First-principles data

We ran r2SCAN with spin–orbit coupling on ZrSnS3 [Pnma] (remark: The undoped crystal's own electrons and holes change the coefficient by 10 μV/K or more up to 10¹⁸ per cm³ at 900 K, and the second set's often at heavier doping and lower temperature too. Those values hang on the gap, and on giving electrons and holes the same relaxation time. r2SCAN usually makes a gap too narrow. HSE06 gives these bands a gap of 1.52 eV) and found that its a-axis Seebeck coefficient αa (undoped, T = 600 K) is 932 μV/K, its a-axis Seebeck coefficient αa (undoped, T = 900 K) is 571 μV/K, its thermoelectric power of the undoped crystal parallel to the b axis at 600 K is -541 μV/K, its thermoelectric power of the undoped crystal parallel to the b axis at 900 K is -395 μV/K, its thermoelectric power of the undoped crystal parallel to the c axis at 600 K is 732 μV/K and its thermoelectric power of the undoped crystal parallel to the c axis at 900 K is 521 μV/K. When holes in CaZn3(CO3)4 [R32] is calculated with HSE06 with spin–orbit coupling, the Seebeck coefficient at 300 K and a carrier concentration of 1e+18 cm⁻³ is 662 μV/K, the Seebeck coefficient at 300 K and a carrier concentration of 1e+19 cm⁻³ is 465 μV/K, the Seebeck coefficient at 300 K and a carrier concentration of 1e+20 cm⁻³ is 274 μV/K and the Seebeck coefficient at 300 K and a carrier concentration of 1e+21 cm⁻³ is 122 μV/K. When HfAu [P4/nmm] is calculated with r²SCAN, the highest phonon energy ħω_max is 20 meV. We ran r2SCAN with spin–orbit coupling on holes in TiS [P-6m2] (remark: The undoped crystal's own electrons and holes change the coefficient by 10 μV/K or more up to 10²⁰ per cm³ at 300 K, up to 10²¹ at 600 K and up to 10²¹ at 900 K, and the second set's often at heavier doping and lower temperature too. Those values hang on the overlap, and on giving electrons and holes the same relaxation time. r2SCAN can close a real gap. HSE06 gives these bands no gap) and found that its Seebeck coefficient at 300 K and a carrier concentration of 1e+18 cm⁻³ is 12 μV/K, its Seebeck coefficient at 300 K and a carrier concentration of 1e+19 cm⁻³ is 12 μV/K, its Seebeck coefficient at 300 K and a carrier concentration of 1e+20 cm⁻³ is 14 μV/K and its Seebeck coefficient at 300 K and a carrier concentration of 1e+21 cm⁻³ is 32 μV/K. We ran HSE on La3SbO7 [Cmcm] and found that its electronic contribution to the dielectric constant is 3.95, its RI is 1.99, its linear birefringence is 0.029, its reflectance R (hν < Eg) is 0.109 and its electronic polarizability is 19.6 Å³ per formula unit. We ran r²SCAN on HoNiC2 [Amm2] and found that its average linear thermal expansion coefficient at 100 K is 4.0 10⁻⁶/K, its average linear thermal expansion coefficient at 200 K is 6.5 10⁻⁶/K, its average linear thermal expansion coefficient at 300 K is 7.8 10⁻⁶/K, its average linear thermal expansion coefficient at 400 K is 8.4 10⁻⁶/K, its average linear thermal expansion coefficient at 500 K is 8.8 10⁻⁶/K and its average linear thermal expansion coefficient at 700 K is 9.1 10⁻⁶/K. When MnMg₂O₄ [Cmmm] is calculated with r2SCAN+U and HSE06, the highest polar LO phonon frequency is 737 cm^-1. When MgNiCo3O8 [R-3m] (at 300 K) is calculated with r2SCAN+U, the lattice component of thermal conductivity (κl) is 20 W/m-K, the isotopically pure κph is 21 W/m-K, the lattice thermal conductivity of a polycrystal with 100 nm grains is 12 W/m-K, the lattice component of thermal diffusivity is 7.3 mm²/s, the heat capacity at constant volume (Cv) is 2.82 MJ/(m³ K) and the anharmonic linewidth/frequency (heat-capacity-weighted, %) is 0.93. When YBiCu2O2Se2 [P4mm] is calculated with r²SCAN (remark: without LO-TO splitting), the ω_max(Γ) is 478 cm^-1. When CHKN₂ [P2₁2₁2₁] is calculated with r²SCAN, the powder d_eff is 0.18 pm/V, the largest nonlinear optical coefficient d with fundamental and second harmonic polarised in the same direction is 0.24 pm/V and the Miller's rule coefficient Δ is 0.049 pm/V. We ran r²SCAN on In₃Cu₃O₈ [P2₁/c] and found that its minimum Cu–O interatomic distance is 1.83 Å and its minimum In–O interatomic distance is 2.15 Å. When Y3ScO6 [R-3] is calculated with r²SCAN, the dE_g/dT due to thermal expansion at 300 K is -0.11 meV/K, the thermal-expansion term of the zero-point band-gap renormalisation is -33 meV and the band gap shift at 300 K due to zero-point and thermal lattice expansion is -49 meV. We ran r2SCAN with spin–orbit coupling on sulvanite (VCu₃S₄) (remark: The undoped crystal's own electrons and holes change the coefficient by 10 μV/K or more up to 10¹⁸ per cm³ at 900 K, and the second set's often at heavier doping and lower temperature too. Those values hang on the gap, and on giving electrons and holes the same relaxation time. r2SCAN usually makes a gap too narrow. HSE06 gives these bands a gap of 2.01 eV) and found that its S_undoped(600 K) is 601 μV/K and its S_undoped(900 K) is 495 μV/K. We ran r2SCAN+rVV10 and r2SCAN on Ga₂Ag₂Te₃S [C2] and found that its effective e33 along the optimum direction is 0.20 C/m², its piezoelectric coefficient d33 maximized over crystal orientation is 4.1 pC/N, its largest piezoelectric shear constant d is 11.7 pC/N, its maximum longitudinal piezoelectric voltage coefficient is 39.5 mV m/N, its max. thickness-mode k² is 0.5 % and its peak electromechanical coupling k² of the shear thickness mode is 1.2 %. When PbLi₈O₆ [R3̄] is calculated with HSE, the electronic contribution to the dielectric constant is 3.29, the RI is 1.81, the linear birefringence is 0.036, the reflectance R (hν < Eg) is 0.083 and the electronic polarizability is 14.2 Å³ per formula unit. We ran HSE on K2CuSb [Cmcm] and found that its electronic contribution to the dielectric constant is 5.92, its RI is 2.43, its linear birefringence is 0.378, its reflectance R (hν < Eg) is 0.174 and its electronic polarizability is 18.8 Å³ per formula unit. We ran r2SCAN+U on Rb₂Ni(H₂P₂O₇)₂·2H₂O [P1̄] and found that its ω_max is 3497 cm^-1, its highest LO phonon frequency at Γ is 3497 cm^-1, its arithmetic mean of the phonon frequencies is 771 cm^-1, its θD (from mean phonon frequency) is 1479 K, its width of the widest forbidden frequency range between phonon bands is 895 cm^-1 and its zero-point energy correction is 143.4 meV per atom. When hole carriers in InBaGeF [P4/nmm] is calculated with r2SCAN with spin–orbit coupling (remark: The undoped crystal's own electrons and holes change the coefficient by 10 μV/K or more up to 10²⁰ per cm³ at 300 K, up to 10²¹ at 600 K and up to 10²¹ at 900 K, and the second set's often at heavier doping and lower temperature too. Those values, of which some even have their sign reversed, hang on the overlap, and on giving electrons and holes the same relaxation time. r2SCAN can close a real gap. HSE06 gives these bands no gap), the Seebeck coefficient at 600 K and a carrier concentration of 1e+18 cm⁻³ is 7 μV/K, the Seebeck coefficient at 600 K and a carrier concentration of 1e+19 cm⁻³ is 8 μV/K, the Seebeck coefficient at 600 K and a carrier concentration of 1e+20 cm⁻³ is 11 μV/K and the Seebeck coefficient at 600 K and a carrier concentration of 1e+21 cm⁻³ is 23 μV/K. We ran r2SCAN+rVV10 on ZrGeTe₄ [Cmc2₁] and found that its average second-order on-site IFC of Zr atoms is 167 N/m, its average second-order on-site IFC of Ge atoms is 123 N/m and its average second-order on-site IFC of Te atoms is 101 N/m. We ran r²SCAN on KScS2 [R-3m] and found that its computed lowest direct bandgap is 2.85 eV. We ran r²SCAN on Be2TeSe [P-4m2] and found that its hull distance is 42 meV per atom, its E_coh is 3.76 eV per atom, its crystallographic density Dx is 4.69 g/cc and its E_form (SOC) is -0.653 eV per atom. We ran r²SCAN on CuAlSnS4 [Imma] (at 300 K) and found that its a-axis lattice thermal conductivity is 6.3 W/m-K, its lattice contribution to the b-axis thermal conductivity is 6.7 W/m-K and its κph ∥ c is 5.9 W/m-K. When electrons in YZrF7 [P21] is calculated with HSE06 with spin–orbit coupling, the Seebeck coefficient at 900 K and a carrier concentration of 1e+18 cm⁻³ is -797 μV/K, the Seebeck coefficient at 900 K and a carrier concentration of 1e+19 cm⁻³ is -598 μV/K, the Seebeck coefficient at 900 K and a carrier concentration of 1e+20 cm⁻³ is -400 μV/K and the Seebeck coefficient at 900 K and a carrier concentration of 1e+21 cm⁻³ is -203 μV/K. We ran r2SCAN with spin–orbit coupling on mobile electrons in TmTlSe₂ [R3̄m] and found that its Seebeck coefficient at 300 K and a carrier concentration of 1e+18 cm⁻³ is -612 μV/K, its Seebeck coefficient at 300 K and a carrier concentration of 1e+19 cm⁻³ is -414 μV/K, its Seebeck coefficient at 300 K and a carrier concentration of 1e+20 cm⁻³ is -220 μV/K and its Seebeck coefficient at 300 K and a carrier concentration of 1e+21 cm⁻³ is -63 μV/K. We ran HSE06 with spin–orbit coupling on holes in Ba3V2S8 [R-3m] and found that its Seebeck coefficient at 600 K and a carrier concentration of 1e+18 cm⁻³ is 620 μV/K, its Seebeck coefficient at 600 K and a carrier concentration of 1e+19 cm⁻³ is 423 μV/K, its Seebeck coefficient at 600 K and a carrier concentration of 1e+20 cm⁻³ is 237 μV/K and its Seebeck coefficient at 600 K and a carrier concentration of 1e+21 cm⁻³ is 118 μV/K. When ZrCu₂Na₂S₄ [C2/m] is calculated with r²SCAN, the volume is 18 Å3/atom. We ran r2SCAN+rVV10 on InScBa₂S₅ [Cmc2₁] (at 300 K) and found that its median group velocity of heat-carrying phonons along the direction of highest thermal conductivity is 1.7 km s⁻¹ and its median heat-carrier lifetime in the most thermally conductive direction is 9.4 ps. When hole carriers in pyrite-type PdAs₂ is calculated with r2SCAN with spin–orbit coupling (remark: The undoped crystal's own electrons and holes change the coefficient by 10 μV/K or more up to 10²¹ per cm³ at 300 K, up to 10²¹ at 600 K and up to 10²¹ at 900 K, and the second set's often at heavier doping and lower temperature too. Those values hang on the overlap, and on giving electrons and holes the same relaxation time. r2SCAN can close a real gap. HSE06 gives these bands no gap), the highest power factor normalised by the relaxation time at 300 K is 10 ×10¹⁰ W/(m K² s), the highest power factor normalised by the relaxation time at 600 K is 33 ×10¹⁰ W/(m K² s) and the highest power factor normalised by the relaxation time at 900 K is 45 ×10¹⁰ W/(m K² s). We ran r2SCAN with spin–orbit coupling on NbV3O10 [P-4m2] and found that its σ/τ (undoped, 900 K) is 0.00092 ×10¹⁸ per Ω m s. We ran r²SCAN on GaInO₃ [R3̄] and found that its thermal expansion coefficient along the a axis at 300 K is 6.3 10⁻⁶/K, its thermal expansion coefficient along the b axis at 300 K is 6.3 10⁻⁶/K and its αc(300 K) is 7.9 10⁻⁶/K. When MgSb₄Se₇ [C2/m] is calculated with r2SCAN+rVV10 (remark: has imaginary modes; without LO-TO splitting), the ω_max(Γ) is 291 cm^-1. When CaLaBiTe [R3m] is calculated with r2SCAN with spin–orbit coupling (remark: The undoped crystal's own electrons and holes change the coefficient by 10 μV/K or more up to 10¹⁹ per cm³ at 300 K, up to 10¹⁹ at 600 K and up to 10²⁰ at 900 K, and the second set's often at heavier doping and lower temperature too. Those values, of which some even have their sign reversed, hang on the gap, and on giving electrons and holes the same relaxation time. r2SCAN usually makes a gap too narrow. HSE06 gives these bands a gap of 0.14 eV), the ni at 300 K is 1.1e+18 cm^-3, the ni at 600 K is 1.1e+19 cm^-3 and the ni at 900 K is 3.2e+19 cm^-3.